compound & functional & remark & result \\
\hline
β-(AlₓGa₁₋ₓ)₂O₃ (x = 0.25)/β-(AlₓGa₁₋ₓ)₂O₃ (x = 0.75) heterojunction on β-Al₁.₅Ga₀.₅O₃(010) & a dielectric-dependent hybrid+SOC & this method failed a lab check: barrier for holes & ΔE_v (β-Al₀.₅Ga₁.₅O₃ relative to β-Al₁.₅Ga₀.₅O₃) 0.240 eV \\
β-Al₀.₂₅In₀.₂₅Ga₁.₅O₃/β-AlₓIn₁₋ₓGaO₃ (x = 0.5) heterojunction on β-Al₀.₅In₀.₅GaO₃(010) & a dielectric-dependent hybrid+SOC & this method failed a lab check: barrier for holes & ΔE_v (β-Al₀.₂₅In₀.₂₅Ga₁.₅O₃ relative to β-Al₀.₅In₀.₅GaO₃) -0.153 eV \\
La₀.₅Bi₀.₅Al₀.₂₅Sc₀.₇₅O₃/NaSbO₃ heterojunction on SrTiO₃(001) & a dielectric-dependent hybrid+SOC & - & ΔE_v (La₀.₅Bi₀.₅Al₀.₂₅Sc₀.₇₅O₃ relative to NaSbO₃) 1.58 eV; theoretical energy gap of La₀.₅Bi₀.₅Al₀.₂₅Sc₀.₇₅O₃ 3.63 eV; theoretical energy gap of NaSbO₃ 3.31 eV \\
β-(InₓGa₁₋ₓ)₂O₃ (x = 0.125)/β-(AlₓIn₁₋ₓ)₂O₃ (x = 0.75) heterojunction on β-In₀.₂₅Ga₁.₇₅O₃(010) & a dielectric-dependent hybrid+SOC & this method failed a lab check: barrier for holes & ΔE_v (β-In₀.₂₅Ga₁.₇₅O₃ relative to β-Al₁.₅In₀.₅O₃) 0.168 eV \\
β-Al₀.₅In₀.₂₅Ga₁.₂₅O₃/β-(AlₓGa₁₋ₓ)₂O₃ (x = 0.75) heterojunction on β-Al₁.₅In₀.₂₅Ga₀.₂₅O₃(2̄01) & a dielectric-dependent hybrid+SOC & this method failed a lab check: barrier for holes & ΔE_v (β-Al₀.₅In₀.₂₅Ga₁.₂₅O₃ relative to β-Al₁.₅Ga₀.₅O₃) 0.603 eV \\
Zn0.9375Mg0.0625Se/In0.125Al0.875P on GaAs0.4375P0.5625(110) & HSE06+SOC & - & ΔE_v (Zn₀.₉₃₇₅Mg₀.₀₆₂₅Se relative to In₀.₁₂₅Al₀.₈₇₅P) 0.00370 eV; theoretical energy gap of Zn₀.₉₃₇₅Mg₀.₀₆₂₅Se 2.37 eV; theoretical energy gap of In₀.₁₂₅Al₀.₈₇₅P 2.21 eV \\
AlₓGa₁₋ₓN (x = 0.625)/AlN heterojunction on Al₀.₆₂₅Ga₀.₃₇₅N(0001) & HSE06+SOC & this method failed a lab check: barrier for holes & ΔE_v (Al₀.₆₂₅Ga₀.₃₇₅N relative to AlN) 0.194 eV \\
InₓGa₁₋ₓAs (x = 0.25)/MgS heterojunction on GaAs(110) & HSE06+SOC & - & ΔE_v (In₀.₂₅Ga₀.₇₅As relative to MgS) 2.80 eV; theoretical energy gap of In₀.₂₅Ga₀.₇₅As 0.976 eV; theoretical energy gap of MgS 4.53 eV \\
In₀.₁₂₅Al₀.₅Ga₀.₃₇₅N/AlₓGa₁₋ₓN (x = 0.375) heterojunction on GaN(0001) & HSE06+SOC & this method failed a lab check: barrier for holes & ΔE_v (In₀.₁₂₅Al₀.₅Ga₀.₃₇₅N relative to Al₀.₃₇₅Ga₀.₆₂₅N) 0.121 eV \\
KTa0.5Sb0.5O3/BiLuO3 on LaScO3(001) & a dielectric-dependent hybrid+SOC & - & ΔE_v (KTa₀.₅Sb₀.₅O₃ relative to BiLuO₃) -1.34 eV; theoretical energy gap of KTa₀.₅Sb₀.₅O₃ 4.50 eV; theoretical energy gap of BiLuO₃ 3.56 eV \\
SrZrO₃/SrZrₓSn₁₋ₓO₃ (x = 0.25) heterojunction on SrZrO₃(001) & a dielectric-dependent hybrid+SOC & - & ΔE_v (SrZrO₃ relative to SrZr₀.₂₅Sn₀.₇₅O₃) 0.0424 eV; theoretical energy gap of SrZrO₃ 5.93 eV; theoretical energy gap of SrZr₀.₂₅Sn₀.₇₅O₃ 5.16 eV \\
β-Al0.25Ga1.75O3/β-AlIn0.25Ga0.75O3 on β-AlIn0.25Ga0.75O3(001) & a dielectric-dependent hybrid+SOC & this method failed a lab check: barrier for holes & ΔE_v (β-Al₀.₂₅Ga₁.₇₅O₃ relative to β-AlIn₀.₂₅Ga₀.₇₅O₃) 0.144 eV \\
LaₓBi₁₋ₓScO₃ (x = 0.5)/NaTaₓSb₁₋ₓO₃ (x = 0.5) heterojunction on GdScO₃(001) & a dielectric-dependent hybrid+SOC & - & ΔE_v (La₀.₅Bi₀.₅ScO₃ relative to NaTa₀.₅Sb₀.₅O₃) 1.27 eV; theoretical energy gap of La₀.₅Bi₀.₅ScO₃ 3.79 eV; theoretical energy gap of NaTa₀.₅Sb₀.₅O₃ 4.88 eV \\
Ge₁₋ₓSnₓ (x = 0.125)/Si₀.₁₈₇₅Ge₀.₇₁₈₇₅Sn₀.₀₉₃₇₅ heterojunction on Si₀.₅₉Ge₀.₄₁(001) & HSE06+SOC & - & ΔE_v (Ge₀.₈₇₅Sn₀.₁₂₅ relative to Si₀.₁₈₇₅Ge₀.₇₁₈₇₅Sn₀.₀₉₃₇₅) 0.238 eV; theoretical energy gap of Si₀.₁₈₇₅Ge₀.₇₁₈₇₅Sn₀.₀₉₃₇₅ 0.486 eV \\
β-Al0.25In0.25Ga1.5O3/β-AlGaO3 on β-Al0.5Ga1.5O3(−201) & a dielectric-dependent hybrid+SOC & this method failed a lab check: barrier for holes & ΔE_v (β-Al₀.₂₅In₀.₂₅Ga₁.₅O₃ relative to β-AlGaO₃) 0.357 eV \\
AlAs₁₋ₓSbₓ (x = 0.75)/HgₓZn₁₋ₓTe (x = 0.25) heterojunction on GaSb(110) & HSE06+SOC & - & ΔE_v (AlAs₀.₂₅Sb₀.₇₅ relative to Hg₀.₂₅Zn₀.₇₅Te) 0.0707 eV; theoretical energy gap of AlAs₀.₂₅Sb₀.₇₅ 1.46 eV; theoretical energy gap of Hg₀.₂₅Zn₀.₇₅Te 1.29 eV \\
CaSnO₃/PbTiₓGe₁₋ₓO₃ (x = 0.25) heterojunction on SrHf₀.₂₅Ti₀.₇₅O₃(001) & a dielectric-dependent hybrid+SOC & - & ΔE_v (CaSnO₃ relative to PbTi₀.₂₅Ge₀.₇₅O₃) -1.78 eV; theoretical energy gap of CaSnO₃ 5.00 eV; theoretical energy gap of PbTi₀.₂₅Ge₀.₇₅O₃ 2.46 eV \\
NaSbO₃/PbTiO₃ heterojunction on CaTiO₃(001) & a dielectric-dependent hybrid+SOC & - & ΔE_v (NaSbO₃ relative to PbTiO₃) -2.42 eV; theoretical energy gap of NaSbO₃ 3.93 eV; theoretical energy gap of PbTiO₃ 2.16 eV \\
InAs₁₋ₓPₓ (x = 0.625)/Si₀.₁₂₅Ge₀.₇₅Sn₀.₁₂₅ heterojunction on In₀.₃₇₅Ga₀.₆₂₅As(110) & HSE06+SOC & - & ΔE_v (InAs₀.₃₇₅P₀.₆₂₅ relative to Si₀.₁₂₅Ge₀.₇₅Sn₀.₁₂₅) -0.669 eV; theoretical energy gap of InAs₀.₃₇₅P₀.₆₂₅ 0.987 eV; theoretical energy gap of Si₀.₁₂₅Ge₀.₇₅Sn₀.₁₂₅ 0.366 eV \\
β-(AlₓGa₁₋ₓ)₂O₃ (x = 0.125)/β-AlₓIn₁₋ₓGaO₃ (x = 0.75) heterojunction on β-Al₀.₇₅In₀.₂₅GaO₃(001) & a dielectric-dependent hybrid+SOC & this method failed a lab check: barrier for holes & ΔE_v (β-Al₀.₂₅Ga₁.₇₅O₃ relative to β-Al₀.₇₅In₀.₂₅GaO₃) 0.0115 eV \\
MgₓZn₁₋ₓO (x = 0.125)/CdₓZn₁₋ₓO (x = 0.25) heterojunction on Cd₀.₂₅Zn₀.₇₅O(0001) & HSE06+SOC & this method failed a lab check: barrier for holes & ΔE_v (Mg₀.₁₂₅Zn₀.₈₇₅O relative to Cd₀.₂₅Zn₀.₇₅O) -0.185 eV \\
NaTaO₃/AgTaO₃ heterojunction on SrHf₀.₂₅Ti₀.₇₅O₃(001) & a dielectric-dependent hybrid+SOC & - & ΔE_v (NaTaO₃ relative to AgTaO₃) -0.784 eV; theoretical energy gap of NaTaO₃ 4.21 eV; theoretical energy gap of AgTaO₃ 3.28 eV \\
In₀.₄₃₇₅Ga₀.₅₆₂₅P₀.₃₁₂₅Sb₀.₆₈₇₅/InAs₁₋ₓPₓ (x = 0.9375) heterojunction on GaSb(001) & HSE06+SOC & - & ΔE_v (In₀.₄₃₇₅Ga₀.₅₆₂₅P₀.₃₁₂₅Sb₀.₆₈₇₅ relative to InAs₀.₀₆₂₅P₀.₉₃₇₅) 0.635 eV; theoretical energy gap of InAs₀.₀₆₂₅P₀.₉₃₇₅ 0.901 eV \\
InₓGa₁₋ₓAs (x = 0.4375)/InₓAl₁₋ₓP (x = 0.625) heterojunction on In₀.₂₅Al₀.₇₅As(001) & HSE06+SOC & - & ΔE_v (In₀.₄₃₇₅Ga₀.₅₆₂₅As relative to In₀.₆₂₅Al₀.₃₇₅P) 0.672 eV; theoretical energy gap of In₀.₄₃₇₅Ga₀.₅₆₂₅As 0.743 eV \\